We ran r²SCAN on diffusion of the interstitial N along the Σ5 (310)[001] symmetric tilt grain boundary in fluorite NiSi2 (remark: not checked against measurements) and found that its segregation energy relative to the same defect in bulk NiSi2 (negative = favourable) is -1.96 eV.
When diffusion of the Ni vacancy along the coincidence interface of Si-terminated NiSi2(111) with O-terminated α-quartz SiO2(0001) (matched at 7:4 surface cells, rotated by 19.1°, SiO2 strained by 2.4% and 2.4%) is calculated with RPBE (remark: the same calculation in r2SCAN missed its lab check; an idealized interface; may depend on the cell's width), the segregation energy relative to the same defect in bulk NiSi2 (negative = favourable) is -1.60 eV.